Computed values

| compound | space group | system | method | remark | formation energy with the Fermi level at midgap [eV] |
|---|---|---|---|---|---|
| Sr2Bi2O2Se3 | C2/m | nitrogen substituting for selenium (N_Se), Wyckoff site 2a, (x, y, z) = (0, 0, 0), atomic chemical potentials minimizing the defect formation energy | r2SCAN with HSE06 band edges | - | 2.87 |
| Sr2CaWO6 | I4/m | lanthanum substituting for calcium (La_Ca), growth conditions giving the lowest defect formation energy | r2SCAN with HSE06 band edges | further charges may be stable; The perfect crystal gains by a distortion that a defect or a carrier set off in another calculation, so it is probably unstable at 0 K, and these numbers are for the undistorted form | -0.53 |
| Ba3MgTa2O9 | P-3m1 | lithium substituting for magnesium (Li_Mg), growth conditions giving the lowest defect formation energy | r2SCAN with HSE06 band edges | - | -0.53 |
| zinc-blende SiC | - | strontium substituting for silicon (Sr_Si), growth conditions giving the lowest defect formation energy | r2SCAN with HSE06 band edges | - | 7.68 |
| pectolite (NaCa2Si3O8(OH)) | - | missing oxygen atom (v_O), Wyckoff 2i, x = 0.04, y = 0.99, z = 0.19, growth conditions giving the defect its lowest formation energy | r2SCAN with HSE06 band edges | further charges may be stable | 1.95 |
| Ca2BiGaO6 | P21/c | O vacancy, site 4e at 0.26 0.7 0.05, in equilibrium with the phases into which the crystal would decompose | r2SCAN with HSE06 band edges | further charges may be stable | 0.90 |
| CdZnSe2 | I-42d | nitrogen substituting for selenium (N_Se), growth conditions giving the lowest defect formation energy | r2SCAN+rVV10 with HSE06 band edges | - | 2.38 |
| Zn3SeS2 | Cc | cerium substituting for zinc (Ce_Zn), Wyckoff site 4a, (x, y, z) = (0.02, 0.24, 0.5), atomic chemical potentials minimizing the defect formation energy | r2SCAN with HSE06 band edges | further charges may be stable | 1.52 |
| Zn4Se3S | R3m | aluminum substituting for zinc (Al_Zn), Wyckoff site 3a, (x, y, z) = (0, 0, 0), atomic chemical potentials minimizing the defect formation energy | r2SCAN with HSE06 band edges | - | -0.16 |
| moganite (SiO2) | C2/c | interstitial O, in the growth that favours it most | r2SCAN with HSE06 band edges | - | 3.37 |
| zinc-blende InAs | F-43m | Ge on As's site, in the growth that favours it most | r2SCAN+rVV10 with HSE06 band edges | - | 0.81 |
| Sr2YAg5S6 | C2/m | Y on Sr's site, in the growth that favours it most | r2SCAN with HSE06 band edges | further charges may be stable | 1.00 |